Simulation summary

Formula  Space group  Method  Remark  Result
CeCoGe3  I4mm  r²SCAN  metallic, and in good metals electrons carry most of the heat  bulk-to-shear modulus ratio 1.84; longitudinal wave speed cL 4.80 km s⁻¹; shear wave velocity 2.69 km s⁻¹; average acoustic velocity 3.00 km s⁻¹; T_Debye 340 K; κph,min 0.82 W/mK
Ge2LaRh2  P4/nmm, #129  r²SCAN  -  imaginary part of the interband dielectric function at 3 eV 11; imaginary part of the interband dielectric function at 5 eV 8.1
Zn3Ga2Al  P63/mmc  r²SCAN  -  volume-normalized absorption cross section of a small nanosphere in water (400–700 nm) 2.4 μm²/μm³; volume-normalized absorption cross section of a small nanosphere in water (700–1350 nm) 0.51 μm²/μm³
Al3AmLaO7  P2_1, #4  r²SCAN  -  effective mass of holes in the b direction 16 m_0
BaCd  Pm-3m, #221  r²SCAN  -  unscreened Drude plasma energy 4.60 eV; lowest plasmon frequency 7.73 eV; localised surface plasmon Q factor (−ε1/ε2) for 633 nm light 0.16; total solar absorptance of an opaque surface 38 %; luminous transmittance of a 10 nm thick film 34 %; absorptive part ε2 of the interband dielectric function averaged from 800 to 2500 nm 21
AsNi6Sn  P4/mmm, #123  r²SCAN  -  bulk elastic modulus 196 GPa
CaLa2O6Sn  R3, #146  r2SCAN shifted to the HSE06 gap  -  RI (long-wavelength limit) 1.97; high-frequency relative permittivity 3.89; optical constant n at 589 nm 2.01; optical birefringence (λ → ∞) 0.065; birefringence Δn at 589 nm 0.068; Abbe value 40
K3NdTm2S6  C2/m  r2SCAN+rVV10  -  K 3p orbital occupancy per atom 6.0; K 3p-band center vs. VBM (occupied states) -12.74 eV; Nd 5d orbital occupancy per atom 1.8; Tm 5d orbital occupancy per atom 1.8; S 3p orbital occupancy per atom 4.9; S 3p-band center vs. VBM (occupied states) -1.45 eV